When CrFe4 (space group C2/m) is calculated with PET-OMat-S (machine-learned potential), the volume is 11.4 Å³ per atom.

We ran GGA-PBE on germanium-site antimony (6-fold site) in Ge2Ni3PtSi2 (space group #38) (with 25% antimony) and found that its lattice constant a is 3.363 Å, its lattice constant b is 6.681 Å, its lattice constant c is 9.902 Å, its mean distance from the doped site to its 6 nearest neighbours is 2.547 Å and its change in volume per atom is 4.000 %.

When VSe2 (space group P-3m1) is calculated with PBE+D3(BJ), the density of states within about 0.4 eV of the Fermi level is 0.637 states/eV per atom, the spin polarisation near the Fermi level is 2.69 % and the largest spin moment on one atom is 0.451 μB.

When oxygen-site nitrogen (4-fold site) in Ba2ZrPbO6 (barium zirconium lead oxide) (space group #87) (with 8.33% nitrogen) is calculated with vdW-DF-C09, the net spin moment of the cell is 1 μB and the largest spin moment on one atom is 0.708 μB.